r2SCAN meta-GGA gives Ta3HfO8 in #121 (on the lattice of Ta3TiO8) a mean nearest-neighbor separation of 2.169 angstrom and a Hf-site bond length averaged over the 8 nearest neighbours of 2.201 angstrom.
r2SCAN meta-GGA gives SrRh4P3 in #123 (+2.4% shear strain between [110] and [001]) a mean nearest-neighbor separation of 2.432 angstrom, a shortest P–neighbor distance in the first coordination shell of 2.312 angstrom and a maximum first-shell P–neighbour separation r_max of 2.428 angstrom.